Calculated properties

Within DFT-LDA, Y-doped wurtzite AlN with Y on 25% of cation sites, confined to alternate (0001) planes (σ = 0, Al36Y12N48 cell, uniform +P → layered hexagonal → −P switching) is found to have a half of the polarisation reversal 2P_s along the c-axis of 117.2 μC/cm².

Y-doped wurtzite Al0.67Sc0.33N with Y on 16.7% of cation sites ((0001)-oriented film at +3% epitaxial strain, biaxial, one Al24Sc16Y8N48 special quasirandom structure, uniform switching through the hexagonal layered (h-BN-type) phase) was studied in DFT (r2SCAN), where its half of the polarisation reversal 2P_s along the c-axis equals 67.0 μC/cm².

Within DFT (r2SCAN), the noncentrosymmetric orthorhombic Pca2₁ polymorph of ZrO2 (film orientation (101), biaxial strain +3%, switching mode uniform, path via tetragonal) (remark: not checked against measurements; the tetragonal structure is distorted) is found to have a half of the polarisation reversal 2P_s along the c-axis of 37.0 μC/cm².

Mg-doped wurtzite BeO with Mg on 4.17% of cation sites (no applied stress, one quasirandom Be46Mg2O48 supercell, single-domain homogeneous reversal by way of the h-BN-type structure) was studied in DFT (r2SCAN), where its half of the polarisation reversal 2P_s along the c-axis equals 121.1 μC/cm².

wurtzite-type ZnO containing Al at 12.5% of cation sites and charge-balancing cation vacancies at 6.25% of cation sites (no applied stress, one quasirandom Zn39Al6O48 supercell, single-domain homogeneous reversal by way of the h-BN-type structure) was studied in DFT (r2SCAN), where its half of the polarisation reversal 2P_s along the c-axis equals 82.9 μC/cm².